formula; space group; case; theory; remark; electron effective mass m* [m₀]
KLiNb2O6; R3m; +0.8% biaxial strain in the (0001) plane; DFT (PBE); -; 1.76
MoSSe; -; two-dimensional crystal, -0.8% uniaxial strain in its plane, at right angles to a shortest lattice vector; DFT (LDA); doubtful; 0.68
brizziite (NaSbO3); -; -; DFT (LDA); -; 0.38
GaInO3; R3c; -; DFT (PBEsol); -; 0.18
Li2BiPO6; R3; -; DFT (PBEsol); -; 0.53
Sc2InGaO6; R3; -; GLLB-SC; -; 0.50
WMoS3Se; P3m1; -1% biaxial strain in the (0001) plane; GFN1-xTB (tight binding); -; 0.94
YScIn2N4; Cm; +4.5% shear strain between [001] and [010]; optB88-vdW; -; 0.13